First-principles data

Within r2SCAN+rVV10, RuZnB [No. 70] is found to have a volume per atom of 12 A^3/atom.
Within DFT (r2SCAN), Be_i in Cu7Ag [No. 225] is found to have a binding energy of a single interstitial Be atom of -1.26 eV, a lattice volume expansion due to a single beryllium interstitial of 11.7 Å³ and a Be-induced change in net cell magnetic moment (one atom added) of 0.00 Bohr magnetons.
Within hybrid DFT (HSE06), Ba4InSbO8 [Cmmm] is found to have a theoretical energy gap of 4.2 eV.
Within r2SCAN+rVV10, the (001) surface of ScTiSb [I4/mmm] is found to have a surface energy γ of 1.1 J/m².
Within DFT (r2SCAN), Ta2Cr2C3 [R-3m] is found to have a volume per atom of 11 A^3/atom.
Ti2NiAl3 [No. 194] was studied in r2SCAN, from the Fermi surface, where its average unscreened plasma frequency equals 2.47 eV.
Within r2SCAN+rVV10, CsSrBr3 (cesium strontium bromide) [No. 62] is found to have a volume per atom of 40 A^3/atom.
Within r2SCAN+rVV10, defect chalcopyrite mercury indium selenide(102) is found to have a surface energy γ of 0.6 J/m².
Within r2SCAN+D4, LuAlO3 (LuAP) [No. 62] is found to have a theoretical density of 8.43 g/cm3 and a ΔE vs. competing phases of -1 meV per atom. Experimentally, it has a density of 8.34 g/cm³ (perovskite, single crystal).
CaTi3N [No. 123] was studied in DFT (r2SCAN), where its maximum local magnetic moment equals 0.79 Bohr magnetons, its net magnetization equals 0.00 T, its absolute value of the spin polarization at EF equals 0.00 % and its energy of the lowest non-ferromagnetic order relative to the ferromagnetic state equals -44 meV per magnetic atom.
Ti3NbAl2(11-20) [No. 164] was studied in DFT (r2SCAN), where its energy of fluorine adsorption with the regularized-restored SCAN (r²SCAN) functional equals -2.682 eV.
Within r2SCANh, BiZn8Ga15Ge8N32 [I-4] is found to have a volume per atom of 12 A^3/atom.
Within DFT (r2SCAN), Mg7Sn3O2 [No. 65] is found to have a formation enthalpy of -0.9 eV/atom.
Rb2SiAs2 [No. 72] was studied in DFT (r2SCAN), where its theoretical density equals 3.57 g/cm3, its ΔE vs. competing phases equals -96 meV per atom and its cohesive energy equals 2.96 eV/atom.
Heusler Ni2ZrIn [Fm-3m] was studied in r2SCAN+rVV10, with faces that a learned potential relaxed and DFT didn't, where its formation energy of a 5 nm nanoparticle from MLIP-relaxed slabs (no DFT relaxation) equals -0.212 eV/atom.
SrPd2Al9(112) [No. 141] was studied in DFT (r2SCAN), where its work function Φ equals 4.0 eV.
P_i in Ti2SiC MAX phase was studied in DFT (r2SCAN), where its lattice volume expansion due to a single phosphorus interstitial equals 9.5 Å³ and its P-induced change in net cell magnetic moment (one atom added) equals 0.00 Bohr magnetons.
Within DFT (r2SCAN), ordered Mg0.5Cd0.25Zn0.25S(110) [No. 31] is found to have a surface energy γ of 0.5 J/m².
Within hybrid DFT (HSE06), zinc-blende ZnTe is found to have a theoretical energy gap of 2.3 eV. Experimentally, it has a band gap of 2.28 eV (298 K).
Neutral V_Zn in chalcopyrite zinc germanium arsenide [No. 122] was studied in DFT (r2SCAN), where its change in net magnetic moment per vacancy equals 0.00 Bohr magnetons.
Within DFT (r2SCAN), Fe53As [No. 155] is found to have a theoretical density of 7.62 g/cm3, a ΔE vs. competing phases of 140 meV per atom, a cohesive energy of 4.50 eV/atom and an electronic density of states at the Fermi level N(EF) of 0.54 per eV per atom.
Pt3Ru(SO4)4 [P-1] was studied in hybrid DFT (HSE06), where its theoretical energy gap equals 3.0 eV.
Within DFT (r2SCAN), Li3Cu8(1-11) [No. 2] is found to have a surface energy γ of 1.2 J/m².
Within DFT (r2SCAN), K3BiO3(210) [No. 217] is found to have a surface energy γ of 0.3 J/m².